Computed values

orthorhombic CsDyW2O8 [Pccm], (100) slab; r2SCAN+rVV10 (remark: the crystal distorts in a learned potential; 4f levels left out); ionization potential (semilocal DFT): 5.34 eV; semilocal EA: 0.68 eV
rhombohedral Y2CS [R-3m], (10-14) slab, atoms: as cut; r2SCAN; ionization potential (semilocal DFT): 3.46 eV; semilocal EA: 3.33 eV
beta-As2Te3, (0001) slab, against: water; r2SCAN+rVV10; ionization potential (semilocal DFT): 4.35 eV; semilocal EA: 4.27 eV
beta-Ga2O3, (010) slab; r2SCAN+rVV10; ionization potential (semilocal DFT): 7.52 eV; semilocal EA: 4.47 eV [lab value: Ga2O3 (C2/m): electron affinity = 4 eV]
chalcopyrite MgSnAs2 [I-42d], (110) surface, against: GaAs; r2SCAN+rVV10; ionization potential (semilocal DFT): 5.35 eV; semilocal EA: 4.45 eV
orthorhombic CdAsP [I212121], (100) slab; r2SCAN+rVV10; ionization potential (semilocal DFT): 5.16 eV; semilocal EA: 4.34 eV
tetragonal Ra3SrTi4O12 [I4mm], (310) slab; r2SCAN+rVV10 (remark: the crystal distorts in a learned potential); ionization potential (semilocal DFT): 5.59 eV; semilocal EA: 3.34 eV
trigonal BaMg2P2 [P-3m1], (11-20) slab, against: water; r2SCAN+rVV10; ionization potential (semilocal DFT): 4.21 eV; semilocal EA: 2.77 eV